DFT results

compound & space group & method & result \\
\hline
trigonal CdGeN$_{2}$ & P3m1 & DFT (LDA) & mean atomic volume 13.3 Å³/atom \\
TlInSSe & P4/mmm & DFT-PBE & heat of formation -0.32 eV per atom \\